DFT results

interface between Ga₀.₆Si₀.₄O₁.₂₄N₀.₃₁ and 4H-SiC | dielectric-dependent PBE0 (remark: a learned potential made the glass) | theoretical dielectric film band gap (E_g): 5.137 eV
amorphous Ca₀.₄Ba₀.₆O/GaN gate stack | dielectric-dependent PBE0 (remark: a learned potential made the glass) | theoretical dielectric film band gap (E_g): 4.222 eV
interface between B₀.₆La₀.₄O₀.₉₁N₀.₃₉ and monolayer tungsten diselenide | dielectric-dependent PBE0 (remark: a learned potential made the glass; this method failed its lab check) | theoretical dielectric film band gap (E_g): 5.029 eV
interface between Mg₀.₆Al₀.₄O₁.₂ and 4H-SiC | dielectric-dependent PBE0 (remark: a learned potential made the glass) | theoretical dielectric film band gap (E_g): 6.399 eV
amorphous Al0.9Mg0.1O0.88N0.38 on GaN | dielectric-dependent PBE0 (remark: a learned potential made the glass) | theoretical dielectric film band gap (E_g): 5.503 eV
interface between SiZnO₃ and gallium nitride | dielectric-dependent PBE0 (remark: a learned potential made the glass) | theoretical dielectric film band gap (E_g): 6.406 eV
interface between Al₀.₆Si₀.₄O₁.₇ and silicon | dielectric-dependent PBE0 (remark: a learned potential made the glass; this method failed its lab check) | theoretical dielectric film band gap (E_g): 8.141 eV
amorphous B0.7Hf0.3O1.65 on 4H-SiC | dielectric-dependent PBE0 (remark: a learned potential made the glass) | theoretical dielectric film band gap (E_g): 8.391 eV